NaBiTi2O6 in R3; r²SCAN; ρ 5.99 g/cm^3; E_hull (compound itself excluded from the hull) 12 meV atom⁻¹; cohesive energy of the solid 5.62 eV/atom [observed: Na0.5Bi0.5TiO3 (alloy, rhombohedral perovskite, R3c): density = 6.01 g/cm³ (ceramic, X-ray density, powder XRD Rietveld)]
Nd₂PdO₄ in Cmce; r²SCAN; ρ 7.52 g/cm^3; E_hull (compound itself excluded from the hull) 20 meV atom⁻¹ [observed: Nd2PdO4 (I4/mmm): density = 7.654 g/cm³ (X-ray density, X-ray powder diffraction)]
LiMg3VO5 in Cm; r²SCAN+U; ρ 3.82 g/cm^3; E_hull (compound itself excluded from the hull) 12 meV atom⁻¹
Ti₂WHg in P4/mmm; r²SCAN; ρ 11.63 g/cm^3; E_hull (compound itself excluded from the hull) 13 meV atom⁻¹; cohesive energy of the solid 4.56 eV/atom; density of states at the Fermi level 0.78 per eV per atom
yavapaiite-type BaTi(PO₄)₂; r²SCAN; ρ 3.74 g/cm^3; E_hull (compound itself excluded from the hull) -33 meV atom⁻¹; cohesive energy of the solid 5.99 eV/atom
Mg₂HgCdSe₄ in I4̄2m; r²SCAN+rVV10; ρ 5.16 g/cm^3; E_hull (compound itself excluded from the hull) 23 meV atom⁻¹; cohesive energy of the solid 3.01 eV/atom
HoHg₃ in P6₃/mmc; r²SCAN; ρ 13.85 g/cm^3; E_hull (compound itself excluded from the hull) -45 meV atom⁻¹; density of states at the Fermi level 0.44 per eV per atom
AuGeTe in Pca21; r²SCAN+rVV10; ρ 9.49 g/cm^3; E_hull (compound itself excluded from the hull) 24 meV atom⁻¹; cohesive energy of the solid 3.49 eV/atom; density of states at the Fermi level 0.47 per eV per atom